C13H11Br2N2Sb (Cm) (+1% biaxial strain in the (001) plane) was studied in HSE06, where its calculated band gap equals 3.00 eV.

C₁₆H₂₄Cl₂N₂O₄ (P1̄, no. 2) (+2% biaxial strain in the (001) plane, other dimensions held) was studied in HISS, where its calculated band gap equals 2.96 eV.